{"formula": "AgCuPdGe", "sg": "F-43m", "xc": "PBEsol", "ΔHf [eV per atom]": -0.09}
{"formula": "CrLi2OF4", "sg": "Cmcm", "xc": "PBE+U", "ΔHf [eV per atom]": -2.85}